DFT results

With PBEsol, we obtain for neutral V_Sb (site 1 of 2) in Al6PAs3Sb2 (No. 25) (24-atom simulation cell) (remark: doubtful: the moment doesn't fit the electron count, so bands are partly filled on this k-mesh) a net spin moment of the cell of 0.850 μB and a largest spin moment on one atom of 0.147 μB.